Calculated properties

Si (space group Fd-3m), interstitial W at the perfect screw dislocation, Burgers vector 1/2⟨110⟩, line along ⟨110⟩, core structure: glide set, reconstructed with a double period, one defect per 15.4 Å of line | HSE06 on r²SCAN geometries (remark: not checked against measurements) | most stable charge state (at the core, Fermi level at mid-gap): 0.00 e | most stable charge state (in the bulk, Fermi level at mid-gap): 0.00 e | transition level above the bulk valence band (0/-2, at the core): 0.92 eV | transition level above the bulk valence band (+1/0, in the bulk): 0.37 eV
SiC (space group P6_3mc), Si-site W impurity at the basal 90° Shockley partial dislocation with C core, 4H polytype, Burgers vector 1/3⟨1-100⟩, line along ⟨11-20⟩, glide plane (0001), core structure: glide set, with the double-period reconstruction, one defect per 12.3 Å of line | HSE06 on r²SCAN geometries (remark: not checked against measurements) | most stable charge state (at the core, Fermi level at mid-gap): 0.00 e | most stable charge state (in the bulk, Fermi level at mid-gap): 1 e | transition level above the bulk valence band (+2/0, at the core): 0.71 eV | transition level above the bulk valence band (0/-1, at the core): 2.18 eV | transition level above the bulk valence band (+2/+1, in the bulk): 1.03 eV | transition level above the bulk valence band (+1/0, in the bulk): 1.69 eV
an extra Rh atom in amorphous silicon oxycarbide with 9% C and no H, Fermi level at mid-gap | PBEsol on r²SCAN geometries (remark: not checked against measurements; the glass is a bond-switching model) | most stable charge state: 0.00 e
GaSb (space group F-43m), Te_Sb at the Ga core of the 30° Shockley partial dislocation, Burgers vector 1/6⟨112⟩, line along ⟨110⟩, glide plane (111), core structure: glide set, with its core atoms paired along the line, one defect per 17.3 Å of line | HSE06 on r²SCAN geometries (remark: not checked against measurements; an electronic state is unsure) | most stable charge state (at the core, Fermi level at mid-gap): 1 e | most stable charge state (in the bulk, Fermi level at mid-gap): 1 e
lanthanum interstitial in amorphous Si4O5N2, E_F = E_g/2 above the VBM | HSE06 on r²SCAN geometries (remark: not checked against measurements; a learned potential made the glass) | most stable charge state: 1 e
nickel interstitial in amorphous HfSiO4, E_F = E_g/2 above the VBM | HSE06 on r²SCAN geometries (remark: not checked against measurements; a learned potential made the glass) | most stable charge state: 2 e
extra Sb atom in hydrogenated amorphous silicon carbide (SiC:H) with 42% H, E_F = E_g/2 above the VBM | DFT-r2SCAN (remark: not checked against measurements; the glass is a bond-switching model) | most stable charge state: 0.00 e
InP (space group F-43m), In-site Ge in the core of the 90° In-core Shockley partial, Burgers vector 1/6⟨112⟩, line along ⟨110⟩, glide plane (111), core structure: glide set, with the double-period reconstruction, one defect per 16.7 Å of line | HSE06 on r²SCAN geometries (remark: not checked against measurements) | most stable charge state (at the core, Fermi level 64% of the way up the gap): 1 e | most stable charge state (in the bulk, Fermi level 64% of the way up the gap): 1 e
silver interstitial in amorphous Si3N4, E_F = E_g/2 above the VBM | r²SCAN+rVV10 on r²SCAN geometries (remark: not checked against measurements; a learned potential made the glass; the guest binds to a flaw of the glass in some cells) | most stable charge state: 1 e
an extra Al atom in amorphous GeSe2, Fermi level at mid-gap | PBEsol on r²SCAN geometries (remark: not checked against measurements; a learned potential made the glass; the cell was lower at charge 0, which isn't counted; the guest binds to a flaw of the glass in some cells) | most stable charge state: 1 e
atomic Ca incorporated interstitially in silicon-rich a-SiN:H ([H] = 13 at.%), E_F = E_g/2 above the VBM | DFT-r2SCAN (remark: not checked against measurements; the glass is a bond-switching model; no lower charge was tried) | most stable charge state: 0.00 e
cobalt interstitial in amorphous GeS2, E_F = E_g/2 above the VBM | HSE06 on r²SCAN geometries (remark: not checked against measurements; a learned potential made the glass; the guest binds to a flaw of the glass in some cells) | most stable charge state: 0.00 e
single interstitial Ag atom in a-SiOCN:H with 11% H, E_F = E_g/2 above the VBM | r²SCAN+rVV10 on r²SCAN geometries (remark: not checked against measurements; the glass is a bond-switching model) | most stable charge state: 1 e
extra Ge atom in hydrogenated amorphous silicon carbide (SiC:H) with 42% H, E_F = E_g/2 above the VBM | r²SCAN+rVV10 on r²SCAN geometries (remark: not checked against measurements; the glass is a bond-switching model; no lower charge was tried) | most stable charge state: 0.00 e
manganese interstitial in amorphous HfSiO4, E_F = E_g/2 above the VBM | DD-PBE0 on r²SCAN geometries (remark: not checked against measurements; a learned potential made the glass) | most stable charge state: 2 e
potassium interstitial in amorphous Sc2O3, E_F = E_g/2 above the VBM | DFT-r2SCAN (remark: not checked against measurements; a learned potential made the glass) | most stable charge state: 1 e